SrPdGa$_3$ intermetallic [Cmcm, No. 63] by DFT-r2SCAN → rigidity modulus 41 GPa, Young's modulus 104 GPa
Ag$_2$CdSiO$_4$ [I-4, No. 82] by r2SCAN+rVV10 → rigidity modulus 18 GPa, Young's modulus 50 GPa
lead titanium tungsten oxide (Pb$_{27}$Ti$_2$WO$_{33}$) [P1, No. 1] by r2SCAN+rVV10 → rigidity modulus 21 GPa, Young's modulus 55 GPa
TeOF$_2$ [P2$_1$, No. 4] by r2SCAN+rVV10 → rigidity modulus 17 GPa, Young's modulus 43 GPa
luzonite-type InGa$_3$N$_4$ by DFT-r2SCAN → rigidity modulus 92 GPa, Young's modulus 235 GPa
CsPd5As3 [Cmcm] by DFT-r2SCAN → rigidity modulus 34 GPa, Young's modulus 86 GPa
barium niobium oxide (Ba$_3$Nb$_5$O$_{15}$) [P4/mbm, No. 127] by DFT-r2SCAN → rigidity modulus 99 GPa, Young's modulus 249 GPa
TeSe2 [P-3m1], no spin by r2SCAN+D4 → rigidity modulus 17.9 GPa, Young's modulus 44.5 GPa
barium iridium oxide (Ba$_2$Ir$_3$O$_8$) [R-3m, No. 166] by DFT-r2SCAN → rigidity modulus 38 GPa, Young's modulus 103 GPa
Li$_2$Gd$_2$Sb$_2$Se$_9$ [Pbam, No. 55] by r2SCAN+rVV10 → rigidity modulus 17 GPa, Young's modulus 44 GPa
Ba3Pd2Sn2 [Pbcm] by DFT-r2SCAN → rigidity modulus 21 GPa, Young's modulus 53 GPa
potassium strontium zinc oxide (K$_2$SrZn$_2$O$_4$) [Pnna, No. 52] by DFT-r2SCAN → rigidity modulus 28 GPa, Young's modulus 74 GPa